Computed values

r2SCAN+DMFT at 600 K with a fixed double counting, paramagnetic gives orthorhombic NiCoSi (Pnma) (double counting: fixed, bands: r2scan, kelvin: 600) a DMFT spectral gap in the paramagnetic state of 0.0 eV, a DMFT mass enhancement of 1.46, a linear specific-heat coefficient γ (DMFT, per f.u.) of 8.1 mJ/(mol K²), a largest PM-state long-lived site magnetic moment along one axis calculated with DMFT of 0.24 Bohr magnetons and a max. local √⟨m_z²⟩ (DMFT) of 1.36 Bohr magnetons.